{"compound": "Ag₂Mn₃V₃O₁₂", "space_group": "C2/c, #15", "method": "r²SCAN+U and HSE06", "high-frequency dielectric constant": 5.05, "ionic permittivity": 7.51, "optical refractive index": 2.25, "linear birefringence": 0.146, "electronic zero-frequency reflectivity R(0)": 0.148, "electronic contribution to the polarizability [Å³ per formula unit]": 33.9}
{"compound": "Li2SiF6", "space_group": "P321", "method": "hybrid DFT (HSE06)", "high-frequency dielectric constant": 1.91, "optical refractive index": 1.38, "linear birefringence": 0.007, "electronic zero-frequency reflectivity R(0)": 0.026, "electronic contribution to the polarizability [Å³ per formula unit]": 4.80}
{"compound": "Cu₃GeO₄", "space_group": "Pmn2₁, #31", "method": "PBEsol+U", "high-frequency dielectric constant": 8.72, "ionic permittivity": 5.83, "optical refractive index": 2.95, "linear birefringence": 0.733, "electronic zero-frequency reflectivity R(0)": 0.244, "electronic contribution to the polarizability [Å³ per formula unit]": 16.0}
{"compound": "dolomite-type BaSn(BO₃)₂", "method": "hybrid DFT (HSE06)", "high-frequency dielectric constant": 2.95, "optical refractive index": 1.72, "linear birefringence": 0.098, "electronic zero-frequency reflectivity R(0)": 0.070, "electronic contribution to the polarizability [Å³ per formula unit]": 12.1}